Compound; Space group; Functional; Result
HfTi2Ni3PdAs4; Pm; DFT-r2SCAN; C46 -2.6 GPa
Zr2TiNi4Sb4; I-42m, #121; DFT-r2SCAN; "C11 219 GPa; C12 70.1 GPa; C13 68.5 GPa; C33 220 GPa; C44 62.6 GPa; C66 69.4 GPa"